Computed values

Within PBE0@PBE, the point defect Pt_{S}× in KPt2S3 (R-3m, rhombohedral) (calculated in a cell of 24 atoms) is found to have a calculated maximum bandgap in the neighbourhood of the Fermi energy of 2.817 eV and a calculated gap between the highest occupied and lowest unoccupied levels of 2.817 eV.
Within rSCAN, PdPt3Si2Sn2Ti4 (Cmm2, orthorhombic) is found to have an electron band mass of 1.63 m_0.